Simulation summary

| formula | space group | case | theory | remark | ΔE_sub [eV] |
|---|---|---|---|---|---|
| LaY2Ni4Zn2 | C2/m | scandium-on-yttrium substitution, on 1 of 8 sublattice sites | MACE-MPA-0 (machine-learned potential) | - | 0.08 |
| RhCo7 | Fm-3m | platinum-on-rhodium substitution, on 1 of 4 sublattice sites | PBEsol | - | -0.37 |
| Nb2TiVO8 | Imm2 | nitrogen-on-oxygen substitution (site 1 of 4), on 1 of 24 sublattice sites | PBEsol | - | 2.92 |
| La2Zn6Ge3 | P-62m | indium-on-zinc substitution (7-fold site), on 1 of 18 sublattice sites | PBEsol | - | 0.54 |
| CsZn4P3 | P4/mmm | Sr substituting for Cs, 1 in 4 | vdW-DF3-opt1 | doubtful: it includes the strain energy of another functional's geometry | -0.25 |
| In2Ge2O7 | Fd-3m | Sr substituting for In, 1 in 8 | PET-OMat-S+D3(BJ) (machine-learned potential) | - | -2.02 |
| Ca4IrO6 | R-3c | indium-on-calcium substitution (8-fold site), on 1 of 16 sublattice sites | r2SCAN+D3(BJ)-ATM | doubtful: it includes the strain energy of another functional's geometry | 3.84 |
| SnGe3 | R-3m | aluminum-on-tin substitution, on 1 of 8 sublattice sites | optB88-vdW | doubtful: it includes the strain energy of another functional's geometry | -0.27 |
| Ni3ZnC | Pm-3m | germanium-on-carbon substitution, on 1 of 8 sublattice sites | HSE06 | - | 1.02 |
| perovskite CaSnO3 | - | sulfur-on-oxygen substitution (next to 2 Ca and 2 Sn), on 1 of 24 sublattice sites | r2SCAN | - | 3.84 |
| Na2PbMnCl6 | R3 | sulfur-on-chlorine substitution (site 1 of 2), on 1 of 24 sublattice sites | r2SCAN | - | 2.54 |
| In2PSb | P1 | bismuth-on-antimony substitution (site 2 of 2), on 1 of 9 sublattice sites | PET-OMAD-S (machine-learned potential) | - | 0.31 |